Computed values

crystal, space group, functional, remark, alloy formation enthalpy from the P-31m parent compounds Na2SnF6 and Na2SnCl6 [meV/atom]
Na2SnCl5F, Cm, DFT-HSE06, doubtful: the cell and its end members may not have kept one structure, 8.912